First-principles data

With HSEsol, we obtain for Ag2In5Sn [Cm] a calculated band gap of 0.0 eV. With vdW-DF3-opt2, we obtain for CaZn4Al2 [I4/mmm] (remark: doubtful: it includes the strain energy of another functional's geometry) a formation enthalpy of -0.2 eV per atom. Calculations on Rh_Co in tetragonal HfCo₂B₂ [#139] (10% Rh) with DFT-r2SCAN yield a density of states within about 0.4 eV of the Fermi energy of 0.388 states/eV per atom. Calculations on V_Ca (q = 0) in orthorhombic BaCaZnS₃ [#63] (36-atom cell, from the pure elements) with DFT-PBEsol (remark: doubtful) yield a formation energy of 7.2 eV. Calculations on a neutral Zr-on-In antisite (12-fold site) in ZrIrIn5 [P4/mmm] (28-atom cell) with DFT-HSE06 yield a density of states within about 0.4 eV of the Fermi energy of 0.359 states/eV per atom. Calculations on a (001) slab of cubic NaRhF₆ [#225] (8.3 Å film) with DFT (LDA) yield an electron work function of 8.0 eV. With DFT-PBEsol, we obtain for a neutral O vacancy (site 1 of 2) in Ba5LaO6 [C2/m] (36-atom cell) a density of states within about 0.4 eV of the Fermi energy of 0.284 states/eV per atom. With r²SCAN+D4, we obtain for a (010) slab of monoclinic ordered In₁.₅Ga₀.₅NAs [#8] (5.7 Å film) (remark: doubtful: it includes the strain energy of another functional's geometry) a surface energy per unit area of 0.9 J m-2. Calculations on a (010) slab of orthorhombic WVO₄ [#31] (9.4 Å film) with r²SCAN+rVV10 yield an electron work function of 5.7 eV. Calculations on monoclinic ordered Cd₀.₇₅Hg₀.₂₅Se₀.₂₅Te₀.₇₅ [#8] with Stillinger-Weber (force field) yield an average volume per atom of 32 Å3/atom. With BEEF-vdW, we obtain for a (001)-oriented film of Ag₂In (about 12 Å thick ({0001} on the underlying hexagonal axes), with Sn for the outermost In) (remark: doubtful) an electron work function of 4.4 eV. Calculations on triclinic BeCd₂Hg₂S₅ [#1] with DFT-PBEsol yield a formation enthalpy of -0.5 eV per atom. Calculations on the (100) surface of PdTe5 [P2/m] (10.2 Å film) with DFT-HSE06 yield an electron work function of 4.9 eV. Calculations on Ca_Mg (site 2 of 2) in tetragonal Mg₄ScSe₅ [#139] (1 in 20) with DFT-r2SCAN yield a substitutional energy of -1.7 eV. Calculations on V_Ta (q = 0) (site 1 of 3) in monoclinic Ti₅Ta₃C₄ [#8] (24-atom cell, from the pure elements) with DFT-r2SCAN yield a formation energy of 4.1 eV. With MACE-MPA-0 (machine-learned potential), we obtain for Sc5Sb3S [P63/mcm] a second-order elastic constant C44 of 39.17 GPa and a polycrystalline Poisson's ratio ν (Hill average) of 0.285.